Relaxed structures from a DFT study of these cases:
- a Si vacancy with added 4 H near the interface of amorphous SiO2 on amorphous InGaZnO4
- a Si vacancy near the interface of amorphous SiO2 on amorphous InGaZnO4

They can include metastable forms and reference structures, such as a clean host or a free molecule. Learned potentials proposed many of the starting structures, and made any amorphous part.

A periodic cell (Ga20H4In20O150Si34Zn20, charge +4), relaxed in r2SCAN:
248
Lattice="11 0 0 0 11 0 0 0 26.3236" pbc="T T T"
O 4.769 10.324 0.041
Si 9.345 10.125 0.05
O 7.651 10.008 0.155
O 9.813 0.58 0.434
O 6.761 1.939 0.456
Zn 8.89 2.174 0.544
Zn 0.466 5.837 0.502
O 1.568 7.523 0.486
O 4.653 3.77 0.569
Ga 6.304 0.193 0.701
O 2.155 2.561 0.695
O 2.114 10.456 0.806
In 5.412 5.831 0.865
O 9.565 6.072 0.95
O 6.634 7.513 1.132
O 10.035 9.066 1.105
In 8.633 7.625 1.828
Ga 0.921 8.796 1.826
Zn 3.035 3.925 1.921
O 9.128 3.313 2.095
O 1.112 4.811 2.146
In 1.907 1.063 2.153
O 6.044 10.851 2.474
Zn 4.613 9.451 2.638
O 4.325 5.481 2.657
Ga 10.749 3.688 2.808
O 2.727 8.519 2.8
O 10.987 7.575 3.072
O 0.718 10.306 3.144
O 6.028 2.938 3.186
O 3.505 0.003 3.339
Zn 7.878 2.574 3.293
O 0.535 2.12 3.358
O 3.188 2.612 3.423
O 8.169 8.607 3.613
Zn 3.688 7.059 3.693
Ga 5.575 4.611 3.764
Zn 0.857 6.003 3.777
Zn 7.468 10.379 3.759
O 7.04 5.722 3.879
In 5.04 1.293 3.976
O 8.559 0.964 4.121
Ga 2.255 9.874 4.102
O 5.132 8.319 4.248
O 10.41 4.63 4.451
In 10.628 0.677 4.585
In 9.967 8.274 4.748
Zn 6.865 7.509 4.77
O 2.412 6.225 4.934
Ga 2.505 2.246 5.103
O 6.271 0.012 5.245
In 8.456 5.016 5.288
O 1.681 0.619 5.429
O 4.812 4.695 5.46
O 7.331 3.281 5.617
O 2.574 9.103 5.702
O 8.626 7.014 5.849
O 10.055 10.035 5.758
O 4.2 1.935 5.898
Zn 5.121 9.475 5.88
O 0.202 7.204 6.148
In 7.926 1.278 6.235
O 10.102 1.946 6.243
Zn 10.866 3.736 6.221
Ga 3.147 4.994 6.205
O 1.865 3.605 6.265
Ga 1.954 7.564 6.46
Ga 5.712 3.593 6.702
O 6.226 8.085 6.891
In 2.021 10.569 7.249
O 9.463 4.843 7.301
O 3.164 6.443 7.392
Ga 9.946 6.736 7.444
O 6.176 1.917 7.533
O 4.256 10.263 7.473
Ga 4.53 1.095 7.619
Zn 9.873 9.986 7.668
O 6.523 4.967 7.783
Zn 5.292 6.616 7.809
O 4.031 3.966 7.906
O 7.865 10.718 7.863
Ga 7.432 8.861 8.035
Zn 10.469 1.759 8.221
O 1.685 8.685 8.224
O 9.169 8.232 8.306
O 0.296 0.024 8.432
O 2.781 1.319 8.357
O 8.602 2.249 8.419
Ga 2.454 3.132 8.468
Ga 8.003 4.032 8.553
O 0.63 3.305 8.806
O 0.35 6.263 8.763
Ga 7.08 1.198 9.157
O 4.405 7.706 9.302
In 2.266 7.002 9.373
O 5.149 0.739 9.616
Ga 10.805 4.755 9.602
In 4.74 9.712 9.556
Zn 5.058 4.078 9.771
O 6.78 8.896 9.796
O 6.764 3.15 9.876
O 8.965 4.919 9.947
Zn 0.896 9.623 9.888
O 3.26 3.176 10.292
O 3.426 5.838 10.735
O 6.195 5.808 10.662
O 2.876 10.146 10.717
O 7.701 0.505 10.835
In 3.121 1.187 10.812
O 10.307 10.197 10.866
Ga 4.866 6.971 10.954
In 8.355 9.468 11.043
Ga 7.932 5.925 11.104
O 1.348 8.012 11.128
O 0.582 4.973 11.318
O 9.743 2.43 11.421
In 7.719 2.469 11.622
Zn 2.502 4.395 11.573
Ga 10.535 0.792 11.746
O 8.89 7.355 11.735
O 1.221 1.581 11.926
O 4.718 8.484 12.053
In 0.2 6.841 12.395
O 5.838 2.743 12.465
Zn 10.765 3.675 12.476
In 2.629 8.905 12.611
O 7.814 4.711 12.666
O 3.646 1.278 12.95
H 8.703 4.932 13.068
O 7.435 9.225 13.252
O 2.344 6.794 13.428
Ga 5.601 9.428 13.383
O 9.858 10.985 13.381
O 5.936 0.248 13.503
Si 5.12 1.671 13.481
O 2.611 4.133 13.497
O 10.134 5.427 13.597
O 10.497 8.355 13.731
O 1.393 10.214 13.724
Zn 8.594 7.779 13.764
In 1.861 1.919 13.924
O 4.873 5.615 13.893
Zn 7.899 0.1 13.97
O 8.154 2.07 13.986
Si 3.124 5.544 14.124
Si 10.86 9.887 14.126
O 10.828 2.748 14.157
In 6.529 3.921 14.21
H 5.178 6.297 14.523
O 4.13 9.149 14.536
O 5.226 2.491 14.873
Si 9.42 2.552 14.921
Si 9.587 5.48 15.153
O 8.434 6.599 15.244
O 8.765 4.035 15.343
O 3.121 5.661 15.728
O 10.424 10.095 15.691
O 2.145 2.004 15.884
O 10.864 5.492 16.119
Si 4.025 9.704 16.062
O 9.698 1.621 16.201
H 7.001 6.983 16.228
O 6.036 7.144 16.347
O 5.42 10.434 16.325
O 7.906 10.826 16.292
O 2.717 10.507 16.468
Si 9.522 0.06 16.618
Si 2.411 1.013 17.098
O 4.385 3.749 17.111
Si 6.558 0.17 17.206
Si 3.393 5.008 17.186
O 3.989 8.428 17.201
O 6.257 1.748 17.341
Si 0.419 5.396 17.635
Si 5.226 7.315 17.74
O 1.904 4.724 17.753
O 7.363 4.503 17.893
H 3.258 8.433 17.93
O 3.73 1.385 17.972
Si 4.921 2.474 17.962
O 1.167 0.937 18.107
O 4.246 6.091 18.08
O 0.531 6.934 18.147
O 9.838 10.795 18.158
O 10.357 4.559 18.502
O 7.243 5.524 18.527
O 6.66 10.514 18.666
Si 10.867 0.721 19.037
O 5.973 8.025 18.974
O 10.031 2.068 19.307
O 2.571 8.161 19.314
O 5.327 2.973 19.439
Si 1.132 7.37 19.573
Si 5.991 9.51 19.745
Si 10.238 3.585 19.798
O 4.413 9.821 19.982
O 0.179 8.4 20.35
O 0.297 0.019 20.405
O 3.123 3.978 20.416
O 1.462 6.076 20.451
O 0.615 3.606 20.618
Si 3.371 8.782 20.646
Si 4.695 3.768 20.696
O 9.013 4.093 20.727
O 5.331 5.258 20.819
Si 1.781 4.605 21.045
O 6.701 9.645 21.163
Si 0.64 9.689 21.243
O 4.104 7.582 21.441
O 2.244 9.531 21.509
Si 5.046 6.362 21.976
O 4.918 2.949 22.057
Si 8.772 3.941 22.325
O 6.49 6.944 22.354
O 7.5 3 22.583
O 1.89 4.77 22.636
O 10.896 9.72 22.647
Si 6.788 10.306 22.683
O 6.086 0.761 22.757
O 8.926 7.995 22.823
O 8.382 10.561 22.909
Si 6.082 2.349 23.008
O 10.153 3.416 22.973
O 8.498 5.383 23.071
O 4.341 5.599 23.236
Si 7.837 6.88 23.216
Si 9.47 9.449 23.334
Si 2.9 5.099 23.845
O 6.152 9.327 23.772
O 5.733 2.744 24.545
Si 10.582 3.451 24.542
O 2.97 3.741 24.743
O 2.361 6.392 24.673
O 0.752 2.366 24.782
O 7.552 6.951 24.819
O 9.701 9.5 24.922
O 2.842 9.127 25.046
O 3.006 0.958 25.122
O 10.917 4.945 25.128
O 9.141 3.189 25.285
Si 2.256 2.408 25.396
In 8.71 5.282 25.6
In 6.187 8.488 25.611
Si 2.76 7.611 25.667
Si 3.163 10.507 25.876
Si 5.948 3.208 26.082
O 4.314 7.308 26.139
O 6.858 4.569 26.225

A periodic cell (Ga20H4In20O150Si34Zn20, charge +2), relaxed in HSE06:
248
Lattice="11 0 0 0 11 0 0 0 26.3236" pbc="T T T"
Si 9.348 10.117 0.048
O 7.658 9.997 0.157
O 6.753 1.925 0.426
O 9.806 0.564 0.452
Zn 8.881 2.158 0.539
O 1.573 7.517 0.509
O 4.679 3.769 0.55
Zn 0.464 5.827 0.555
Ga 6.292 0.179 0.69
O 2.177 2.531 0.712
O 2.189 10.475 0.819
In 5.402 5.816 0.881
O 9.559 6.055 0.986
O 6.655 7.471 1.079
O 10.031 9.037 1.079
In 8.626 7.625 1.807
Ga 0.909 8.742 1.883
Zn 3.001 3.898 1.961
O 9.075 3.285 2.099
In 1.896 1.036 2.173
O 1.067 4.772 2.179
O 6 10.811 2.447
O 4.295 5.444 2.649
Zn 4.573 9.424 2.702
Ga 10.696 3.649 2.822
O 2.69 8.489 2.836
O 10.954 7.536 3.086
O 0.701 10.276 3.119
O 5.96 2.87 3.186
O 0.45 2.051 3.305
Zn 7.821 2.544 3.297
O 3.113 2.547 3.43
O 3.476 10.963 3.383
O 8.133 8.575 3.578
Zn 3.634 7.015 3.735
Zn 7.423 10.346 3.746
Ga 5.512 4.541 3.78
O 6.969 5.649 3.884
Zn 0.785 5.949 3.857
In 4.997 1.244 4.016
O 8.511 0.931 4.115
Ga 2.201 9.863 4.136
O 5.096 8.266 4.264
O 10.337 4.569 4.452
In 10.578 0.656 4.589
In 9.908 8.225 4.744
Zn 6.826 7.452 4.761
O 2.373 6.18 4.963
Ga 2.467 2.196 5.135
O 6.225 10.95 5.227
In 8.387 4.972 5.298
O 1.617 0.569 5.426
O 4.708 4.569 5.439
O 7.258 3.237 5.606
O 2.498 9.062 5.714
O 10.04 9.989 5.707
O 8.562 6.978 5.788
O 4.134 1.831 5.907
Zn 5.089 9.416 5.93
O 0.154 7.145 6.111
In 7.87 1.257 6.219
O 1.795 3.575 6.209
O 10.025 1.886 6.26
Zn 10.806 3.682 6.262
Ga 3.094 4.952 6.263
Ga 1.893 7.531 6.498
Ga 5.619 3.544 6.729
O 6.184 8.037 6.925
O 9.396 4.82 7.237
In 1.972 10.514 7.273
O 3.134 6.439 7.407
Ga 9.924 6.68 7.437
O 6.1 1.845 7.493
O 4.193 10.166 7.515
Zn 9.845 9.952 7.621
Ga 4.47 0.991 7.655
O 6.443 4.963 7.709
O 7.837 10.695 7.788
O 3.919 3.923 7.885
Zn 5.247 6.632 7.955
Ga 7.412 8.836 8.022
O 9.147 8.199 8.221
O 1.612 8.63 8.213
O 2.716 1.261 8.321
Zn 10.373 1.718 8.279
O 8.505 2.248 8.438
O 0.235 10.98 8.436
Ga 2.384 3.057 8.505
Ga 7.868 4.029 8.533
O 0.553 3.291 8.749
O 0.325 6.197 8.713
Ga 6.995 1.105 9.094
In 2.234 6.972 9.396
O 4.369 7.604 9.498
O 5.092 0.644 9.585
Ga 10.709 4.728 9.591
In 4.727 9.6 9.694
O 6.582 3.151 9.782
O 8.866 4.939 9.828
O 6.787 8.914 9.753
Zn 4.896 4.145 9.887
Zn 0.832 9.571 9.928
O 3.132 3.075 10.301
O 3.343 5.639 10.612
O 7.645 0.485 10.748
O 2.845 10.099 10.739
O 6.146 5.761 10.806
In 3.081 1.112 10.858
O 10.249 10.146 10.922
O 1.32 7.976 11.108
In 8.293 9.42 11.09
O 0.359 4.971 11.317
Ga 7.911 5.742 11.252
Ga 4.715 6.784 11.269
O 9.791 2.33 11.354
In 7.758 2.49 11.354
Zn 2.223 4.329 11.494
Ga 10.559 0.744 11.804
O 8.817 7.245 11.794
O 1.26 1.438 11.972
O 4.694 8.495 12.132
O 8.183 4.311 12.437
In 0.016 6.932 12.358
Zn 10.223 3.861 12.54
O 6.044 2.593 12.554
In 2.599 8.911 12.688
O 3.663 1.395 12.938
O 4.373 5.944 13.11
O 7.452 9.31 13.059
O 9.832 0.048 13.441
O 2.38 4.221 13.438
Si 5.157 1.592 13.455
O 2.006 6.912 13.488
O 5.905 0.183 13.647
Ga 5.635 9.239 13.631
O 10.272 5.538 13.739
H 5.248 5.856 13.65
O 10.263 8.392 13.711
O 1.276 10.115 13.742
Zn 7.878 0.133 13.87
In 1.827 2.118 13.882
Si 2.948 5.674 13.927
Zn 8.374 7.783 13.925
O 10.805 2.752 14.129
In 6.995 3.78 14.122
Si 10.751 9.859 14.152
O 8.186 2.052 14.344
O 6.485 5.7 14.316
O 3.975 9.388 14.516
O 5.238 2.553 14.809
Si 9.552 2.535 15.103
H 6.367 6.111 15.194
O 6.681 8.336 15.197
Si 9.92 5.426 15.277
H 4.556 2.781 15.461
O 3.383 5.64 15.487
O 9.033 4.058 15.554
O 8.938 6.705 15.605
O 10.318 10.023 15.722
O 2.352 2.135 15.824
Si 3.986 9.845 16.079
O 0.235 5.399 16.173
O 6.37 7.383 16.248
O 9.899 1.571 16.328
H 8.273 6.751 16.303
O 5.335 10.715 16.334
O 2.684 10.654 16.535
O 7.918 10.913 16.474
Si 9.54 0.026 16.704
O 4.524 3.792 16.975
Si 3.659 5.164 17
O 4.109 8.562 17.037
Si 2.459 1.166 17.095
Si 6.522 0.296 17.247
O 6.308 1.898 17.37
Si 5.3 7.629 17.539
Si 0.689 5.397 17.714
O 2.252 4.961 17.765
O 4.664 6.174 17.776
O 3.749 1.564 18.017
Si 4.977 2.602 17.991
O 1.188 1.181 18.078
O 9.982 10.743 18.213
O 0.541 6.908 18.27
O 10.699 4.415 18.52
O 6.523 10.714 18.742
O 6.066 8.178 18.859
Si 10.969 0.746 19.037
O 10.044 2.019 19.397
O 5.361 3.175 19.43
O 2.618 7.923 19.574
Si 1.124 7.321 19.715
Si 5.964 9.577 19.739
Si 10.388 3.522 19.838
O 4.393 9.768 20.067
O 0.51 0.038 20.362
O 0.199 8.426 20.429
O 3.159 4.11 20.479
O 1.211 5.973 20.588
O 0.722 3.435 20.733
Si 4.727 3.885 20.725
O 9.164 4.139 20.709
Si 3.389 8.717 20.761
O 5.374 5.352 20.903
Si 1.772 4.569 21.139
O 6.714 9.677 21.152
Si 0.715 9.726 21.265
O 2.284 9.52 21.616
O 4.158 7.631 21.678
O 4.968 2.986 22.032
Si 5.097 6.396 22.103
Si 8.844 3.979 22.291
O 7.548 3.06 22.521
O 6.545 6.963 22.468
O 10.913 9.848 22.636
O 6.136 0.805 22.736
O 1.931 4.748 22.719
Si 6.811 10.334 22.662
O 8.997 8.04 22.812
O 8.4 10.595 22.888
Si 6.141 2.392 22.971
O 10.183 3.42 22.992
O 8.588 5.42 23.032
Si 7.942 6.907 23.232
O 4.399 5.575 23.336
Si 9.505 9.509 23.316
O 6.199 9.375 23.782
Si 2.946 5.087 23.911
O 5.802 2.786 24.509
Si 10.595 3.461 24.561
O 2.387 6.377 24.723
O 0.763 2.379 24.811
O 2.998 3.724 24.793
O 7.685 6.977 24.836
O 9.717 9.548 24.905
O 3.004 0.952 25.101
O 2.835 9.119 25.061
O 10.917 4.948 25.159
O 9.156 3.193 25.294
Si 2.268 2.394 25.418
In 8.729 5.274 25.636
In 6.221 8.479 25.588
Si 2.77 7.614 25.698
Si 3.187 10.509 25.865
Si 5.97 3.215 26.061
O 6.87 4.579 26.223
O 4.325 7.318 26.163
O 4.8 10.329 26.281

A periodic cell (Ga20H4In20O150Si34Zn20, charge +2), relaxed in HSE06:
248
Lattice="11 0 0 0 11 0 0 0 26.3236" pbc="T T T"
Si 9.345 10.114 0.056
O 7.654 9.998 0.159
O 9.805 0.564 0.443
O 6.748 1.923 0.415
Zn 8.879 2.159 0.525
O 4.677 3.773 0.546
Zn 0.463 5.823 0.55
O 1.57 7.514 0.507
Ga 6.287 0.179 0.688
O 2.174 2.528 0.705
O 2.178 10.471 0.814
In 5.402 5.817 0.886
O 9.56 6.055 0.978
O 6.657 7.471 1.082
O 10.026 9.041 1.096
In 8.628 7.617 1.813
Ga 0.907 8.738 1.882
Zn 3.001 3.893 1.954
O 9.076 3.277 2.091
In 1.895 1.032 2.167
O 1.066 4.766 2.173
O 6.002 10.809 2.446
O 4.294 5.44 2.649
Zn 4.574 9.419 2.697
Ga 10.697 3.642 2.815
O 2.69 8.486 2.832
O 10.953 7.529 3.085
O 0.701 10.271 3.118
O 5.963 2.864 3.179
O 0.452 2.046 3.303
Zn 7.824 2.534 3.29
O 3.115 2.542 3.422
O 3.478 10.958 3.375
O 8.132 8.568 3.583
Zn 3.633 7.011 3.732
Zn 7.424 10.339 3.744
Ga 5.513 4.534 3.776
O 6.97 5.642 3.88
Zn 0.783 5.941 3.852
In 5 1.237 4.009
O 8.513 0.924 4.112
Ga 2.203 9.861 4.133
O 5.097 8.26 4.261
O 10.336 4.56 4.446
In 10.58 0.648 4.585
In 9.909 8.218 4.744
Zn 6.826 7.444 4.762
O 2.372 6.172 4.957
Ga 2.469 2.189 5.126
O 6.226 10.943 5.225
In 8.387 4.961 5.293
O 1.621 0.562 5.42
O 4.709 4.563 5.434
O 7.258 3.227 5.603
O 2.498 9.055 5.708
O 10.044 9.982 5.708
O 8.563 6.966 5.787
O 4.138 1.826 5.898
Zn 5.093 9.407 5.927
O 0.154 7.134 6.106
In 7.872 1.247 6.218
O 1.794 3.568 6.198
O 10.028 1.876 6.258
Zn 10.807 3.672 6.255
Ga 3.095 4.944 6.258
Ga 1.894 7.522 6.487
Ga 5.617 3.531 6.721
O 6.185 8.027 6.927
O 9.396 4.808 7.232
In 1.968 10.504 7.267
O 3.138 6.433 7.397
Ga 9.921 6.67 7.43
O 6.099 1.833 7.489
O 4.194 10.154 7.51
Ga 4.468 0.98 7.645
Zn 9.841 9.944 7.622
O 6.439 4.947 7.709
O 7.835 10.684 7.787
O 3.917 3.911 7.876
Zn 5.248 6.62 7.955
Ga 7.413 8.826 8.024
O 9.147 8.188 8.217
O 1.609 8.621 8.205
O 2.715 1.249 8.305
Zn 10.376 1.708 8.278
O 8.506 2.234 8.432
O 0.234 10.969 8.439
Ga 2.386 3.043 8.5
Ga 7.867 4.015 8.527
O 0.556 3.281 8.745
O 0.32 6.188 8.707
Ga 6.989 1.099 9.092
In 2.231 6.961 9.381
O 4.367 7.597 9.495
O 5.089 0.634 9.581
Ga 10.706 4.718 9.581
In 4.727 9.591 9.686
O 6.587 3.13 9.78
O 8.864 4.928 9.821
O 6.786 8.902 9.757
Zn 4.903 4.135 9.871
Zn 0.825 9.555 9.922
O 3.141 3.051 10.291
O 3.337 5.615 10.57
O 7.638 0.469 10.747
O 2.853 10.085 10.742
O 6.143 5.748 10.778
In 3.097 1.096 10.865
O 10.244 10.125 10.924
O 1.327 7.966 11.099
In 8.279 9.419 11.101
O 9.805 2.305 11.346
O 0.359 4.956 11.308
Ga 7.901 5.714 11.251
Ga 4.707 6.766 11.255
In 7.771 2.47 11.352
Zn 2.226 4.309 11.469
Ga 10.568 0.721 11.803
O 8.81 7.221 11.793
O 1.27 1.411 11.973
O 4.701 8.477 12.147
In 0.041 6.906 12.35
O 8.208 4.281 12.423
Zn 10.236 3.84 12.535
O 6.062 2.583 12.555
In 2.604 8.9 12.686
O 3.681 1.389 12.945
O 4.345 5.893 13.037
O 7.447 9.271 13.1
O 9.83 0.028 13.441
O 2.353 4.194 13.413
Si 5.175 1.592 13.461
H 5.259 5.783 13.546
O 2.004 6.893 13.477
O 5.921 0.178 13.658
O 10.265 5.53 13.737
O 10.287 8.376 13.693
Ga 5.624 9.244 13.651
O 1.281 10.109 13.743
Zn 8.408 7.721 13.825
Zn 7.888 0.116 13.907
In 1.834 2.092 13.882
Si 2.946 5.643 13.887
O 10.815 2.74 14.13
In 7.022 3.778 14.126
O 6.473 5.687 14.131
Si 10.757 9.842 14.149
O 8.2 2.046 14.348
O 3.953 9.392 14.513
O 5.268 2.562 14.809
H 6.421 6.407 14.809
Si 9.564 2.528 15.107
O 6.406 7.931 15.134
Si 9.915 5.436 15.277
O 3.409 5.593 15.433
H 4.614 2.801 15.487
O 8.887 6.696 15.541
O 9.047 4.054 15.56
O 10.316 10.001 15.72
O 2.344 2.089 15.827
Si 3.97 9.796 16.091
O 0.224 5.448 16.18
O 9.901 1.553 16.325
H 8.351 6.919 16.316
O 5.337 10.652 16.319
O 7.913 10.89 16.443
O 6.654 7.954 16.558
O 2.68 10.61 16.567
Si 9.536 0.009 16.696
O 4.51 3.747 16.965
Si 3.711 5.163 16.951
O 4.096 8.501 17.037
Si 2.453 1.129 17.104
Si 6.515 0.239 17.241
O 6.289 1.84 17.381
O 4.808 6.148 17.626
Si 5.348 7.661 17.584
O 2.302 5.04 17.736
Si 0.724 5.431 17.708
O 3.738 1.533 18.032
Si 4.967 2.568 17.995
O 1.178 1.152 18.081
O 9.957 10.738 18.214
O 0.55 6.932 18.281
O 10.76 4.417 18.511
O 6.53 10.636 18.727
Si 10.95 0.739 19.035
O 5.973 8.119 19.009
O 10.045 2.03 19.378
O 5.36 3.171 19.42
O 2.622 7.955 19.593
Si 1.135 7.333 19.729
Si 10.406 3.53 19.823
Si 5.946 9.572 19.791
O 4.383 9.821 20.128
O 0.477 0.035 20.368
O 3.154 4.089 20.463
O 0.197 8.419 20.455
O 1.233 5.972 20.581
O 0.723 3.431 20.739
Si 4.725 3.888 20.713
O 9.178 4.154 20.687
Si 3.381 8.747 20.79
O 5.345 5.368 20.885
Si 1.778 4.564 21.135
O 6.723 9.707 21.183
Si 0.698 9.732 21.281
O 2.266 9.54 21.641
O 4.144 7.65 21.701
O 4.976 3 22.025
Si 5.087 6.406 22.096
Si 8.851 3.991 22.269
O 7.555 3.07 22.497
O 6.539 6.969 22.45
O 1.941 4.748 22.714
O 10.896 9.861 22.65
Si 6.804 10.353 22.694
O 6.132 0.824 22.762
O 8.98 8.054 22.811
O 8.391 10.612 22.94
Si 6.149 2.414 22.968
O 10.184 3.43 22.98
O 8.59 5.431 23.009
Si 7.933 6.91 23.22
O 4.404 5.578 23.334
Si 9.494 9.513 23.335
O 6.18 9.384 23.798
Si 2.953 5.084 23.909
O 5.816 2.824 24.502
Si 10.592 3.466 24.549
O 2.392 6.369 24.727
O 0.759 2.383 24.802
O 3.001 3.717 24.786
O 7.67 6.968 24.824
O 9.719 9.522 24.922
O 2.998 0.947 25.096
O 2.834 9.114 25.06
O 10.913 4.951 25.151
O 9.151 3.197 25.28
Si 2.264 2.39 25.411
In 8.726 5.277 25.629
In 6.219 8.475 25.594
Si 2.77 7.61 25.699
Si 3.181 10.505 25.863
Si 5.973 3.223 26.062
O 6.879 4.58 26.248
O 4.324 7.318 26.17
O 4.791 10.329 26.29

A periodic cell (Ga20H4In20O150Si34Zn20, charge +1, net moment 1 μB), relaxed in HSE06:
248
Lattice="11 0 0 0 11 0 0 0 26.3236" pbc="T T T"
O 6.855 4.558 0.011
O 7.614 9.974 0.148
Si 9.309 10.093 0.063
O 4.718 10.32 0.081
O 9.742 0.559 0.417
O 6.698 1.904 0.416
O 1.559 7.485 0.536
Zn 8.836 2.163 0.572
O 4.628 3.767 0.579
Zn 0.427 5.813 0.593
Ga 6.267 0.158 0.715
O 2.134 2.491 0.738
O 2.081 10.422 0.828
In 5.395 5.814 0.926
O 9.524 6.054 1.02
O 6.654 7.472 1.123
O 9.997 9.053 1.131
In 8.628 7.629 1.881
Ga 0.943 8.762 1.893
Zn 3.013 3.874 1.963
In 1.89 1.005 2.208
O 9.096 3.217 2.173
O 1.067 4.743 2.198
O 6.062 10.806 2.488
O 4.344 5.428 2.693
Zn 4.612 9.414 2.711
Ga 10.717 3.616 2.883
O 2.721 8.487 2.851
O 10.981 7.522 3.088
O 0.744 10.28 3.144
O 6.036 2.865 3.223
O 0.49 2.037 3.387
Zn 7.887 2.473 3.426
O 3.17 2.553 3.439
O 3.503 10.959 3.35
Zn 3.682 7.017 3.747
O 8.181 8.572 3.676
Ga 5.578 4.537 3.811
O 7.043 5.641 3.949
Zn 0.821 5.938 3.872
Zn 7.409 10.32 3.875
In 5.035 1.229 3.999
Ga 2.241 9.859 4.169
O 8.566 0.855 4.255
O 5.154 8.247 4.257
O 10.376 4.547 4.514
In 10.645 0.633 4.693
In 9.974 8.191 4.784
O 2.424 6.171 4.94
Zn 6.853 7.426 4.861
Ga 2.563 2.226 5.151
O 6.154 10.935 5.281
O 1.763 0.586 5.428
In 8.44 4.966 5.374
O 4.787 4.622 5.472
O 7.296 3.211 5.666
O 2.675 9.034 5.726
O 10.638 9.837 5.74
O 4.268 1.914 5.913
O 8.622 6.983 5.875
Zn 5.041 9.339 5.962
O 0.196 7.038 6.127
O 10.08 1.899 6.322
O 1.888 3.572 6.26
Zn 10.884 3.679 6.349
Ga 3.161 5.004 6.272
In 7.9 1.285 6.367
Ga 1.902 7.548 6.513
Ga 5.656 3.548 6.755
O 6.245 7.98 6.933
O 9.425 4.8 7.313
In 2.043 10.509 7.262
O 8.246 10.503 7.323
O 2.994 6.392 7.452
Ga 10.001 6.657 7.518
Ga 4.542 1.004 7.614
Zn 10.088 9.843 7.611
O 4.289 10.189 7.589
O 6.139 1.879 7.693
O 6.559 4.914 7.774
Ga 7.541 8.904 7.834
O 3.995 3.913 7.881
O 1.606 8.642 8.189
O 2.807 1.269 8.265
Zn 10.357 1.67 8.322
O 9.207 8.155 8.336
O 0.361 0.029 8.432
Ga 2.396 3.047 8.412
Zn 5.723 6.672 8.364
O 8.473 2.206 8.54
Ga 7.985 4.027 8.603
O 0.564 3.275 8.672
O 0.35 6.189 8.796
In 2.313 6.967 9.393
O 4.379 7.685 9.47
O 6.896 9.253 9.538
Ga 6.831 1.507 9.556
Zn 4.843 4.116 9.745
Ga 10.82 4.671 9.655
In 4.798 9.653 9.736
O 5.086 0.727 9.796
Zn 0.957 9.621 9.942
O 6.621 3.348 10.033
O 8.976 4.84 9.964
O 3.116 3.065 10.223
O 6.405 6.322 10.416
O 3.625 5.594 10.549
O 2.854 10.109 10.724
O 10.252 10.254 10.689
In 3.105 1.126 10.831
In 8.501 9.193 10.826
O 7.718 0.875 11.083
O 1.429 7.986 11.098
O 0.684 4.966 11.248
Ga 8.001 5.896 11.17
Ga 4.846 6.832 11.26
O 9.925 2.562 11.353
Ga 10.497 0.828 11.632
Zn 2.546 4.333 11.554
O 9.11 7.27 11.6
In 7.922 2.876 11.814
O 1.252 1.365 11.879
O 4.749 8.554 12.034
In 0.203 6.848 12.333
O 5.76 2.708 12.535
Zn 0.014 3.668 12.589
O 7.632 4.796 12.595
In 2.696 8.948 12.695
O 7.542 9.333 12.666
O 3.639 1.152 12.94
Zn 7.888 0.249 13.075
O 4.614 5.879 13.123
O 9.91 10.988 13.244
O 2.502 4.304 13.436
Si 5.107 1.519 13.469
O 2.215 6.98 13.456
Ga 5.735 9.254 13.51
O 5.957 0.167 13.577
O 10.499 5.323 13.565
O 10.404 8.347 13.631
O 8.283 2.075 13.843
Zn 8.453 7.917 13.78
O 1.31 10.186 13.828
In 5.991 4.5 13.852
Si 3.129 5.714 13.919
In 1.754 1.355 13.95
O 10.958 2.47 14.116
Si 10.731 9.85 14.085
O 6.602 8.001 14.547
O 4.007 9.354 14.473
O 5.208 2.622 14.677
Si 9.51 2.416 14.853
Si 9.933 5.316 15.062
O 8.756 6.453 15.141
O 9.226 3.911 15.425
H 7.897 5.981 15.379
O 3.493 5.675 15.506
H 6.478 7.864 15.507
O 10.171 9.955 15.606
O 6.701 5.053 15.671
O 2.373 1.858 15.775
O 9.62 1.449 16.129
H 7.068 4.281 16.111
O 0.09 5.629 16.113
Si 4.009 9.691 16.077
O 5.29 10.658 16.283
O 2.689 10.433 16.626
O 7.802 10.696 16.638
Si 9.396 10.936 16.633
H 6.577 6.278 16.687
O 4.423 3.742 17.027
Si 3.546 5.092 17.021
O 4.238 8.409 17.003
Si 2.482 0.986 17.104
O 6.549 7.172 17.098
Si 6.415 0.198 17.297
O 6.254 1.815 17.387
O 2.059 4.825 17.597
Si 0.561 5.434 17.631
Si 5.172 7.452 17.904
O 1.184 1.101 18.046
O 3.736 1.443 18.039
Si 4.914 2.541 17.975
O 4.31 6.095 18.039
O 9.976 10.712 18.112
O 0.562 6.918 18.272
O 10.558 4.478 18.47
O 6.266 10.614 18.791
Si 10.931 0.707 18.96
O 10.034 2.013 19.291
O 5.63 8.122 19.309
O 5.301 3.123 19.43
O 2.533 8.057 19.638
Si 1.082 7.341 19.728
Si 10.31 3.525 19.757
Si 5.728 9.626 19.938
O 0.418 10.996 20.313
O 0.076 8.382 20.445
O 4.208 9.946 20.398
O 3.082 4.045 20.465
O 1.235 6.005 20.61
O 0.626 3.48 20.682
Si 4.659 3.868 20.697
O 9.076 4.061 20.676
O 5.251 5.363 20.89
Si 3.237 8.772 20.917
Si 1.714 4.561 21.122
Si 0.544 9.709 21.265
O 6.61 9.776 21.272
O 3.994 7.624 21.778
O 2.066 9.473 21.773
O 4.923 3.011 22.035
Si 4.978 6.391 22.106
Si 8.782 3.951 22.264
O 7.502 3.017 22.537
O 6.426 6.968 22.474
O 10.677 9.922 22.583
O 1.871 4.698 22.717
O 8.853 8.052 22.83
Si 6.645 10.363 22.799
O 5.986 0.836 22.893
Si 6.067 2.431 23.008
O 10.12 3.429 23.003
O 8.504 5.412 22.954
O 8.217 10.602 23.123
Si 7.834 6.872 23.21
O 4.332 5.531 23.344
Si 9.361 9.505 23.371
Si 2.883 5.04 23.913
O 5.982 9.372 23.863
O 5.753 2.898 24.531
Si 10.53 3.462 24.572
O 2.346 6.331 24.747
O 0.689 2.371 24.842
O 2.931 3.68 24.806
O 7.591 6.91 24.824
O 9.697 9.463 24.944
O 2.93 0.908 25.134
O 2.817 9.078 25.091
O 10.857 4.949 25.177
O 9.095 3.203 25.32
Si 2.199 2.357 25.441
In 6.184 8.439 25.626
In 8.684 5.282 25.672
Si 2.746 7.568 25.716
Si 3.125 10.469 25.906
Si 5.927 3.221 26.101
O 4.302 7.276 26.185
